* ThNiPb in F-43m, (110) surface, 13.9 Å film: r2SCAN electron affinity (EA) 3.41 eV